[r2SCAN+rVV10] ζ-Fe2N-type W2C(111)/orthorhombic RbO(011) interface: shortest distance across = 1.77 Å, interface dipole = 2.52 eV
[r2SCAN+rVV10] rhombohedral NiS(02-21)/Nowotny–Juza LiZnP(110) interface: shortest distance across = 2.27 Å, interface dipole = 1.60 eV
[r2SCAN+rVV10] Cmcm VB(010) on Pmmm KAuO2(010): shortest distance across = 1.70 Å, interface dipole = 2.59 eV
[r2SCAN+rVV10] hexagonal Re(10-10)/rhombohedral NdAlO3(10-11) interface: shortest distance across = 2.01 Å, interface dipole = 1.44 eV
[r2SCAN+rVV10] hexagonal Cd(0001)/rhombohedral NaErS2(0001) interface: shortest distance across = 2.85 Å, interface dipole = 1.97 eV
[r2SCAN+rVV10] body-centered cubic Mo(100)/cubic antiperovskite Na3OCl(100) interface: shortest distance across = 2.01 Å, interface dipole = 2.37 eV
[r2SCAN+rVV10] face-centered cubic Au(111)/monoclinic La2SiO5(10-1) interface, fit 3: shortest distance across = 2.42 Å, interface dipole = 1.09 eV
[r2SCAN+rVV10] anti-ThCr2Si2-type Gd2BiO2(101)/rhombohedral Ga2O3(01-12) interface: shortest distance across = 1.89 Å, interface dipole = -2.54 eV
[r2SCAN+rVV10] Cmcm CaAg(001) on Fm-3m CaF2(111): shortest distance across = 2.27 Å, interface dipole = 1.05 eV
[r2SCAN+rVV10] Fm-3m Ag(111) on R-3m RbNdO2(10-14): shortest distance across = 2.34 Å, interface dipole = 2.20 eV
[r2SCAN+rVV10] cubic ScAl3(110)/monoclinic SrBiO3(010) interface: shortest distance across = 1.76 Å, interface dipole = -0.0427 eV
[r2SCAN+rVV10] face-centered cubic Au(111)/trigonal Mg4Ta2O9(0001) interface: shortest distance across = 2.84 Å, interface dipole = 1.16 eV